Calculated properties

Crystal & Symmetry & Functional & ΔE(VB1–VB2) [eV] \\
\hline
quartz-type GeO$_2$ & - & r2SCAN & 0.00 \\
Ca$_2$PI & R$\bar{3}$m & r²SCAN+rVV10 & 0.00 \\